First-principles data

DFT (r2SCAN) predicts that CdCu2O4 (space group I4_1/a) has an electron polaron effective mass of 2.3 m₀.

DFT (r2SCAN) gives Sr(IO3)2·H2O (space group C2/c) an electron polaron effective mass of 3.2 m₀.